Computed values

formula & space group & theory & remark & E_f [eV/atom] \\
\hline
tetragonal Ir4RhHf5 & P4/mmm & r²SCAN & - & -0.99 \\
orthorhombic PbCo3 & Cmcm & r²SCAN & doubtful: it relaxed to a cell whose proportions differ from the given one's by over 8% & 0.44 \\
orthorhombic In3Sc4S & Cmmm & r²SCAN & - & -0.75 \\
Ca3HfRh8 & P3m1 & PBEsol & - & -0.43 \\
rhombohedral Cd2Pb3S5 & R-3m & r²SCAN & - & -0.68 \\
rhombohedral BiHgP & R3m & SevenNet-0 (machine-learned potential) & doubtful: it relaxed to a cell whose proportions differ from the given one's by over 8% & 0.17 \\
monoclinic HfCs4O4 & C2/m & N12 & doubtful: it includes the strain energy of another functional's geometry & -1.57 \\
monoclinic ZnSn4PbSe6 & P2/m & LDA & doubtful: it includes the strain energy of another functional's geometry & -0.38 \\
tetragonal AlZnY2 & P4/mmm & r²SCAN & - & -0.45 \\
hexagonal Ni7Fe2 & P-62m & PBEsol & - & 0.00 \\
tetragonal Co3RhZr4 & P4/mmm & WC & doubtful: it includes the strain energy of another functional's geometry & -0.43 \\
cubic RbK2AsF6 & Fm-3m & LAK & - & -2.64 \\
tetragonal Rb2GeBr2I2 & I4/mmm & vdW-DF2 & doubtful: it includes the strain energy of another functional's geometry & -1.57 \\
orthorhombic Hf2OF5 & Immm & LAK & doubtful: it includes the strain energy of another functional's geometry & -3.87 \\
V3MoC4 & P4/mmm & LDA & doubtful: it includes the strain energy of another functional's geometry & -0.36 \\
monoclinic NbHfZnC & P2/m & PBEsol & - & -0.50 \\
monoclinic TiZrHfS6 & Cm & LDA & doubtful: it includes the strain energy of another functional's geometry & -1.68 \\
tetragonal Ga2Ba3O6 & I4/mmm & SevenNet-l3i5+D3(BJ) (machine-learned potential) & - & -2.39 \\
TiTeSe & P-3m1 & HSE06 & doubtful: it includes the strain energy of another functional's geometry & -1.05 \\
tetragonal InK2H5 & P4/mmm & vdW-DF-cx & - & -0.15 \\
orthorhombic SnNiLa2 & Pnma & MACE-MPA-0 (machine-learned potential) & - & -0.62 \\
trigonal ordered PtReSe2.5Te1.5 & P3m1 & r2SCAN+D3(BJ) & doubtful: it includes the strain energy of another functional's geometry & 0.01 \\
trigonal Mo2SnS5Te & P3m1 & LDA & doubtful: it includes the strain energy of another functional's geometry & -0.58 \\
tetragonal CoMg4STe4 & I-4 & PET-OMat-S (machine-learned potential) & - & -0.73 \\